Simulation summary

formula & symmetry & case & theory & calculated energy band gap [eV] \\
\hline
CrIr & Pmma, No. 51 & (1 0 0)-oriented surface, thickness t = 8.3 Å & hybrid DFT (HSE06) & 0.0 \\